Within r²SCAN molecular dynamics, the recoil ejection of Cu from the surface of pristine Cu(100) (kick 25° from the outward normal at a random open azimuth to the Cu atom, which has 8 Cu-Cu bonds to the surface and is outermost, 1.01 nm² cell at 0 K, one trajectory after a recoil of 6.872 eV) (remark: may be off, as the trajectory didn't conserve energy well) is found to have a rise of the Cu (at 12.98 fs) of 0.53 Å, a rise of the Cu (at 25.57 fs) of 1.02 Å, a rise of the Cu (at 38.93 fs) of 1.50 Å, a rise of the Cu (at 55.57 fs) of 2.05 Å, a rise of the Cu (at 73.52 fs) of 2.57 Å and a rise of the Cu (at 92.99 fs) of 3.05 Å.